DFT results

Task: estimate the HISS result for the (11$\bar{2}$0) surface plane of potassium hexafluoroarsenate in R$\bar{3}$m (11.2 Å thick).
Answer: calculated band gap 9.42 eV